PBE0-D3(BJ)//ωB97X-D3(BJ) predicts that the gas-phase dissociation RhCp(CO)(thf) → RhCp(thf) + CO (thf: tetrahydrofuran) (remark: not checked against measurements) has a bond dissociation energy D_0 of 2.25 eV.